compound & space group & system & method & remark & result \\
\hline
TaTe$_{2}$H & R3m & neutral point defect V$_\text{H}$, supercell size: 28 atoms, reference: pure elements & PET-OMat-S+D3(BJ) (machine-learned potential) & - & E$_{form}$ 0.5 eV \\
Fr3OI & P63/mmc & (10-10) surface, 7.0 Å film & LDA (VWN) & - & theoretical minimum direct band gap 1.431 eV \\
FrYO$_{2}$ & P6$_{3}$/mmc & - & HSE06 & - & mean atomic volume 19 Å³/atom \\
Ag$_{2}$SnSiTe$_{4}$ & Fmm2 & neutral point defect Ag$_\text{Sn}$, supercell of 32 atoms & HSE06 & - & theoretical largest spacing between adjacent energy levels near the Fermi level 0.976 eV; theoretical energy of the lowest unoccupied state relative to the highest occupied state 0.000 eV \\
Ta$_{4}$N$_{5}$ & I4/m & point defect Fe$_\text{Ta}$, 1 of 16 replaced & PBEsol & - & density of states within about 0.4 eV of the Fermi energy 0.215 states/eV per atom; spin polarization around the Fermi energy -13.38 %; total spin magnetic moment of the cell 3.231 μ_B; largest local spin magnetic moment μ$_{spin}$ 2.840 μ_B \\
CoNi & I41/amd & Ir substituting for Co, 1 in 16 & PBEsol & - & density of states within about 0.4 eV of the Fermi energy 1.187 states/eV per atom; spin polarization around the Fermi energy -61.17 %; total spin magnetic moment of the cell 35.8 μ_B; largest local spin magnetic moment μ$_{spin}$ 1.789 μ_B \\
Au$_{4}$In$_{4}$Sn$_{3}$Sb & P1 & neutral point defect V$_\text{Au}$ (next to 5 In and 3 Sn), supercell size: 36 atoms, reference: pure elements & WC & doubtful: it includes the strain energy of another functional's geometry & E$_{form}$ 0.8 eV \\
Cd$_{2}$ZnS$_{2}$Te & P3m1 & neutral point defect Te$_\text{Cd}$ (site 1 of 4), supercell size: 36 atoms, reference: pure elements & HSE06 & doubtful: it includes the strain energy of another functional's geometry & E$_{form}$ 3.0 eV \\
CaPt$_{2}$AlSi & P4/nmm & (100)-oriented surface, 12.4 Å thick & HSE12 & - & theoretical bandgap energy 0.0 eV \\
TiTa$_{3}$Mo$_{4}$ & P4/mmm & point defect Hf$_\text{Ta}$ (site 2 of 3), 1 of 12 replaced & PET-OMat-S (machine-learned potential) & - & energy of substitution 0.5 eV \\
PdIn & Pm$\bar{3}$m & point defect Ru$_\text{In}$, 1 of 16 replaced & PBEsol & - & energy of substitution 2.1 eV \\
BaPdZn$_{2}$ & Cmcm & (001)-oriented surface, 11.3 Å thick & r2SCAN+SOC & doubtful: it includes the strain energy of another functional's geometry & surface formation energy 0.7 J/m² \\